MACE-MPA-0 (machine-learned potential) gives a Fe atom occupying a Pt lattice site (FePt) in intermetallic Ru₅Pt₄ [I4/mmm] (on 1 of 12 sublattice sites) a substitution energy E_sub of 0.14 eV.

MS-B86bl gives intermetallic Ag₄Au₅Cu [P2/m] (remark: doubtful: it includes the strain energy of another functional's geometry) an E_f of -0.05 eV atom⁻¹.

r2SCAN+rVV10 predicts that a (112̄0) slab of BeZn₃Se₄ (beryllium zinc selenide) [R3m] (9.7 Å thick layer) has a conduction band minimum below the vacuum level of 3.37 eV.

DFT-HSE06 predicts that an intermetallic CoPtNi₃Al₃(110) slab [P4mm] (6.0 Å thick layer) (remark: doubtful: it includes the strain energy of another functional's geometry) has a surface energy σ of 2.00 J/m^2.